In3As2S (P-3m1, No. 164) was studied in DFT (r2SCAN), where its volume equals 22.6 Å³/atom.

Within DFT (PBEsol), D03-ordered Fe3Al (ε_biax = +1% in the (001) plane) is found to have a volume of 11.4 Å³/atom.